Computed values

With DFT (r2SCAN), we obtain for PbHg2Cu4GeS6Se2 (Cm) a mixing energy relative to Cu2HgPbS3Se and Cu2HgGeS3Se in the Cm structure of 13.01 meV per atom.